formula & case & functional & remark & core-hole screening contribution to the Si 2p shift with respect to the same atom in the absence of the defect [eV] \\
\hline
model 3 of the SiO$_2$/Si(001) interface & Si atom (bonded to 3 Si at 2.35 to 2.39 Å; 3.7 Å from the defect's centre; 8.9 Å into the Si from the interface) at a Si vacancy (charge -2; 8.8 Å into the Si from the interface) in a stack & PBEsol ΔSCF on HSE06 geometries & atoms' shifts narrowly missed their lab check; one small model of the interface; the carrier is trapped on other atoms nearby; the frozen core made Si's shifts 12% too large in test molecules & -0.21 \\
Si$_4$O$_5$N$_2$/Si(001) & Si atom (bonded to 3 Si at 2.38 to 2.40 Å; 3.7 Å from the defect's centre; 3.2 Å into the Si from the interface) at a Si vacancy (charge -2; 0.6 Å into the Si from the interface) in a stack & PBEsol ΔSCF on HSE06 geometries & atoms' shifts narrowly missed their lab check; one small model of the interface; atoms move off their sites; the frozen core made Si's shifts 12% too large in test molecules & -0.14 \\